{"compound": "ScTeSe (010) surface", "space_group": "Cmcm, orthorhombic", "system": "21.7 Å thick film", "method": "HSE06", "remark": "doubtful", "density of states within about 0.2 eV of the Fermi level [states/eV per atom]": 0.413}
{"compound": "Co3Ge2 (10-11) surface", "space_group": "R-3m, rhombohedral", "system": "8.3 Å thick film", "method": "r2SCAN", "density of states within about 0.2 eV of the Fermi level [states/eV per atom]": 0.643, "spin polarisation near the Fermi level [%]": -23.85, "largest spin moment on one atom [μB]": 1.876}
{"compound": "PdPtSb2 (10-10) surface", "space_group": "P-3m1, trigonal", "system": "14.3 Å thick film", "method": "r2SCAN+SOC", "density of states within about 0.2 eV of the Fermi level [states/eV per atom]": 0.377}
{"compound": "ordered W0.5Mo0.5Ge2 (010) surface", "space_group": "Cmmm, orthorhombic", "system": "16.4 Å thick film", "method": "LDA", "density of states within about 0.2 eV of the Fermi level [states/eV per atom]": 0.601}
{"compound": "ScBiSe (110) surface", "space_group": "P4/nmm, tetragonal", "system": "8.1 Å thick film", "method": "HSE06", "density of states within about 0.2 eV of the Fermi level [states/eV per atom]": 0.505}
{"compound": "BaGa4 (100) surface", "space_group": "I4/mmm, tetragonal", "system": "9.1 Å thick film", "method": "r2SCAN", "remark": "doubtful", "density of states within about 0.2 eV of the Fermi level [states/eV per atom]": 0.534}
{"compound": "Rh4CoNi4", "space_group": "I4/mmm, tetragonal", "method": "r2SCAN", "density of states within about 0.2 eV of the Fermi level [states/eV per atom]": 1.050, "spin polarisation near the Fermi level [%]": -21.28, "largest spin moment on one atom [μB]": 2.134}
{"compound": "FeRh2Al3", "space_group": "P4/mmm, tetragonal", "method": "LDA", "density of states within about 0.2 eV of the Fermi level [states/eV per atom]": 0.567}
{"compound": "AuAgIn4 (101) surface", "space_group": "P4/mmm, tetragonal", "system": "7.6 Å thick film", "method": "HSE06", "density of states within about 0.2 eV of the Fermi level [states/eV per atom]": 0.418}
{"compound": "Ca8Mg2Rh (001) surface", "space_group": "C2/m, monoclinic", "system": "20.1 Å thick film", "method": "HSE06", "density of states within about 0.2 eV of the Fermi level [states/eV per atom]": 0.732}
{"compound": "Ti6C2N (101) surface", "space_group": "P42/mnm, tetragonal", "system": "8.7 Å thick film", "method": "MS-PBEl", "density of states within about 0.2 eV of the Fermi level [states/eV per atom]": 0.670}
{"compound": "Rh5Zn (101) surface", "space_group": "P4/mmm, tetragonal", "system": "7.8 Å thick film", "method": "EV93", "density of states within about 0.2 eV of the Fermi level [states/eV per atom]": 1.446}
{"compound": "Pt5PdCu6 (001) surface", "space_group": "P2/m, monoclinic", "system": "6.5 Å thick film", "method": "HSE12s", "density of states within about 0.2 eV of the Fermi level [states/eV per atom]": 0.340}
{"compound": "CaIr2RhAl4", "space_group": "R-3m, rhombohedral", "method": "PBEsol", "density of states within about 0.2 eV of the Fermi level [states/eV per atom]": 0.234, "shear modulus (Hill average) [GPa]": 66.51, "Young's modulus (Hill average) [GPa]": 163.3, "elastic constant C11 [GPa]": 281.4, "elastic constant C12 [GPa]": 100.4, "elastic constant C13 [GPa]": 48.77}
{"compound": "Ir3Sn4", "system": "(10-11) slab, around 7 Å in thickness", "method": "BEEF-vdW", "remark": "doubtful", "density of states within about 0.2 eV of the Fermi level [states/eV per atom]": 0.462}
{"compound": "Ag2CrO2", "space_group": "P-3m1", "system": "(10-10) surface, 10.1 Å film", "method": "MS-B86bl", "density of states within about 0.2 eV of the Fermi level [states/eV per atom]": 0.267, "spin polarisation near the Fermi level [%]": 66.43, "largest spin moment on one atom [μB]": 2.807}
{"compound": "HfGe2 (100) surface", "space_group": "Cmcm, orthorhombic", "system": "5.7 Å thick film", "method": "r2SCAN", "density of states within about 0.2 eV of the Fermi level [states/eV per atom]": 0.728}
{"compound": "Co2ZnSi (110) surface", "space_group": "P4/mmm, tetragonal", "system": "15.2 Å thick film", "method": "LDA", "density of states within about 0.2 eV of the Fermi level [states/eV per atom]": 0.665}
{"compound": "Mg2NiCu", "space_group": "Fm-3m, cubic", "method": "HSE12s", "density of states within about 0.2 eV of the Fermi level [states/eV per atom]": 0.317, "mean Fermi velocity [10⁵ m/s]": 10.74}
{"compound": "Rh5Pd", "space_group": "P4/mmm", "method": "PBEsol", "density of states within about 0.2 eV of the Fermi level [states/eV per atom]": 1.476}
{"compound": "TiTa6Nb2", "space_group": "P-3m1, trigonal", "method": "HSE06", "density of states within about 0.2 eV of the Fermi level [states/eV per atom]": 1.097}
{"compound": "Pd2AuSn4 (0001) surface", "space_group": "R-3m, rhombohedral", "system": "9.2 Å thick film", "method": "r2SCAN", "density of states within about 0.2 eV of the Fermi level [states/eV per atom]": 0.614}
{"compound": "BaPtSi3 (100) surface", "space_group": "I4mm, tetragonal", "system": "11.0 Å thick film", "method": "r2SCAN", "density of states within about 0.2 eV of the Fermi level [states/eV per atom]": 0.410}
{"compound": "Rh4Pt5Zn (110) surface", "space_group": "P4/mmm, tetragonal", "system": "7.7 Å thick film", "method": "r2SCAN+SOC", "density of states within about 0.2 eV of the Fermi level [states/eV per atom]": 1.427}